Simulation summary

Task: estimate the r2SCAN result for rhombohedral CoPd₂PtTe₆ in R-3, rhombohedral (pressurized to 1.5 GPa).
Answer: change in volume -1.962 %

Task: estimate the r2SCAN result for tetragonal CrPd₅Te in P4/mmm, tetragonal (pressurized to 4 GPa).
Answer: change in volume -2.581 %

Task: estimate the r2SCAN result for tetragonal Ba₂Hf₃O₉Sr in P4/mmm, tetragonal (pressurized to 1.5 GPa).
Answer: change in volume -0.828 %

Task: estimate the r2SCAN result for trigonal AuCoCu₄Sn₆ in P-3m1, trigonal (pressurized to 10 GPa).
Answer: change in volume -8.010 %

Task: estimate the r2SCAN+D3(BJ) result for As2SSe2 in R-3m (at 4 GPa).
Answer: change in volume -7.416 %

Task: estimate the r2SCAN result for trigonal Ge₁₄PbSi in P3m1, trigonal (pressurized to 1 GPa).
Answer: change in volume -1.424 %

Q: What does r2SCAN give for tetragonal La₂NiO₆Sn in P4/mmm, tetragonal (pressurized to 3 GPa)?
A: The change in volume is -1.628 %.

Task: estimate the HSE06+D3 result for WCl6 in R-3 (at 1.5 GPa).
Answer: change in volume -13.33 %

Q: What does HSE06 give for hexagonal RbTe in P-62m, hexagonal (pressurized to 2 GPa)?
A: The change in volume is -11.84 %.

Task: estimate the HSE06 result for In3Ga2P4As in I-4m2 (at 1.5 GPa).
Answer: change in volume -2.057 %

Q: What does HSE06+D3 give for rhombohedral Cl₂FLa in R3m, rhombohedral (pressurized to 2 GPa)?
A: The change in volume is -7.910 %.

Q: What does PBEsol give for hexagonal IrNi₅ in P-62m, hexagonal (pressurized to 4 GPa)?
A: The change in volume is -1.553 %.

Q: What does PBEsol give for tetragonal Cu₂MnPt in P4/mmm, tetragonal (pressurized to 10 GPa)?
A: The change in volume is -4.771 %.

Q: What does HSE06 give for tetragonal CdF₄Pb in P4/mmm, tetragonal (pressurized to 15 GPa)?
A: The change in volume is -12.04 %.

Q: What does HSE06 give for trigonal Al₅As₅InSb in P3m1, trigonal (pressurized to 1 GPa)?
A: The change in volume is -1.400 %.

Q: What does r2SCAN give for PdZrF6 in R-3 (at 1.5 GPa)?
A: The change in volume is -7.164 %.

Q: What does PBEsol give for tetragonal Fe₄NiPt₄ in I4/mmm, tetragonal (pressurized to 16 GPa)?
A: The change in volume is -5.990 %.

Task: estimate the r2SCAN result for rhombohedral Cr₃Sb₂V₃ in R32, rhombohedral (pressurized to 20 GPa).
Answer: change in volume -7.779 %

Q: What does r2SCAN give for trigonal Al₉Cu₄Ni₂ in P-3m1, trigonal (pressurized to 20 GPa)?
A: The change in volume is -11.41 %.

Q: What does HSE06 give for trigonal KNb₃O₉Rb₂ in P3m1, trigonal (pressurized to 12 GPa)?
A: The change in volume is -8.215 %.

Task: estimate the HSE06+D3 result for tetragonal HgI in I4/mmm, tetragonal (pressurized to 0.5 GPa).
Answer: change in volume -4.122 %

Task: estimate the HSE06 result for trigonal Cd₂HgMg₃Se₆ in P3m1, trigonal (pressurized to 8 GPa).
Answer: change in volume -11.64 %

Q: What does r2SCAN give for Mg3Hg3Se4Te2 in P3m1 (at 3 GPa)?
A: The change in volume is -5.717 %.

Task: estimate the r2SCAN result for Pb2SnSiSb4 in I-4 (at 4.5 GPa).
Answer: change in volume -6.980 %